{"formula": "Sb for Si in the film (site 1, with 3 Ti and 3 Si as neighbours) at a contact of amorphous Ti0.50Si0.50 on Si, sample 13", "xc": "PET-MAD (a learned potential, unrelaxed)", "segregation energy ΔE_seg vs. bulk [eV]": -0.47}
{"formula": "selenium dopant replacing silicon at film site 10, next to 7 Ti and 1 Si atoms, in sample 23 of an amorphous Ti0.50Si0.50 contact to silicon", "xc": "PET-MAD (a learned potential, unrelaxed)", "segregation energy ΔE_seg vs. bulk [eV]": -2.10}
{"formula": "In-on-Si defect in atomic layer 2 (site 1, next to 4 Si atoms) of the Si/amorphous Ti0.50Si0.50 junction, sample 1", "xc": "PET-MAD (a learned potential, unrelaxed)", "segregation energy ΔE_seg vs. bulk [eV]": -0.341}
{"formula": "Se dopant occupying the Ge position at site 1, next to 3 Ti and 3 Ge, within amorphous Ti0.50(Si,Ge)0.50 in contact with Si0.5Ge0.5 (sample 2)", "xc": "PET-MAD (a learned potential, unrelaxed)", "segregation energy ΔE_seg vs. bulk [eV]": -2.00}
{"formula": "carbon dopant replacing silicon at film site 1, next to 6 Ti and 2 Si atoms, in sample 11 of an amorphous Ti0.50Si0.50 contact to silicon", "xc": "r2SCAN (unrelaxed)", "segregation energy ΔE_seg vs. bulk [eV]": -0.114, "ΔSBH for electrons [eV]": 0.00384}
{"formula": "S for Si in plane 1 (site 4, with 4 Ti and 4 Si as neighbours) at a contact of amorphous Ti0.50Si0.50 on Si, sample 26", "xc": "PET-MAD (a learned potential, unrelaxed)", "segregation energy ΔE_seg vs. bulk [eV]": -0.969}
{"formula": "Al-on-Si defect in atomic layer 3 (site 4, next to 4 Si atoms) of the Si/amorphous Ti0.33Si0.67 junction, sample 2", "xc": "HSE06 + SOC", "segregation energy ΔE_seg vs. bulk [eV]": -0.904, "ΔSBH for electrons [eV]": 0.553}
{"formula": "sulfur dopant on germanium site 8 (surrounded by 9 Ti) in the film of an a-Ti0.62(Si,Ge)0.38-on-Si0.5Ge0.5 contact (sample 3)", "xc": "PET-MAD (a learned potential, unrelaxed)", "segregation energy ΔE_seg vs. bulk [eV]": -2.67}